DFT results

Crystal, Symmetry, System, Method, Remark, Surface energy per unit area [J/m²]
BaAu5, P6/mmm, "(10-10) surface, 12.0 Å film", HSE06, doubtful: it includes the strain energy of another functional's geometry, 0.84
SrPtH4, Immm, "(001) surface, 14.0 Å film", r²SCAN, -, 0.28
BaMg5Pt2, Immm, "(010) surface, 12.2 Å film", PET-OMat-S (machine-learned potential), -, 0.64
tetragonal Pd5Au2Sb, #139, "(100) surface, 4.1 Å film", PET-OMat-S (machine-learned potential), -, 1.13
hexagonal La6GaSn2, #189, "(10-10) surface, 14.1 Å film", PET-OMAD-S (machine-learned potential), -, 0.67
monoclinic PtPdTeSe3, #7, "(010) surface, 18.0 Å film", HSE06, doubtful: it includes the strain energy of another functional's geometry, 0.81
LaNbMnGe2, I-4m2, "(100) surface, 4.0 Å film", PBEsol, -, 1.69
Ru2CoAl2, I4/mmm, "(001) surface, 21.1 Å film", LDA, -, 1.44
tetragonal Au2AgIn, #119, "(100) surface, 10.2 Å film", LDA (VWN), doubtful: it includes the strain energy of another functional's geometry, 1.20
monoclinic BaPdIn, #12, "(001) surface, 22.8 Å film", r²SCAN, -, 0.45
cubic HfNiGe, #216, "(110) surface, 6.1 Å film", r2SCAN+rVV10, -, 2.62
NbPt2, Immm, "(110) surface, 11.4 Å film", r²SCAN, -, 2.02
tetragonal Ti4MoIr3, #139, "(100) surface, 10.9 Å film", r²SCAN, -, 2.38
MoMn2B4, Immm, "(100) surface, 6.0 Å film", PET-OMat-S (machine-learned potential), -, 2.94
orthorhombic AuCu2Zn, #25, "(110) surface, 10.8 Å film", r²SCAN, -, 1.16
tetragonal Hf2TaNi, #123, "(110) surface, 6.6 Å film", PBEsol, -, 2.08
tetragonal CsCuF3, #127, "(100) surface, 6.4 Å film", PBEsol+SOC, doubtful: it includes the strain energy of another functional's geometry, 0.24
hexagonal Hf3Co2Zn3, #189, "(10-10) surface, 17.4 Å film", PBEsol, -, 2.43
tetragonal LaRuNiAs2, #129, "(100) surface, 6.4 Å film", HSE06, doubtful: it includes the strain energy of another functional's geometry, 1.33
Mg4Pd2Ag3, P-3m1, "(10-10) surface, 3.9 Å film", HSE06, doubtful: it includes the strain energy of another functional's geometry, 1.05
rhombohedral WTi2VC4, #160, "(11-20) surface, 7.5 Å film", HSE06, doubtful: it includes the strain energy of another functional's geometry, 3.30
trigonal Pd2Cu7, #162, "(11-20) surface, 4.5 Å film", PBEsol, -, 1.83
LaCrOSe2, C2/m, "(010) surface, 3.9 Å film", MACE-MPA-0 (machine-learned potential), -, 0.39
NpPd2Ge2, I4/mmm, "(100) surface, 8.2 Å film", PBEsol+SOC, -, 1.52